## Ir7Zr [No. 225], +1% uniaxial strain parallel to [110]
r2SCAN results
volume: 14.9 Å³/atom

## TiCu2MgO4 [No. 82]
r2SCAN results
volume: 11.9 Å³/atom

## SnCaC2O6 [No. 148], (0001) biaxial strain, ε = -1.5%
r2SCAN results
volume: 13.1 Å³/atom

## ScHf2N [No. 194]
HSE06 results
volume: 17.7 Å³/atom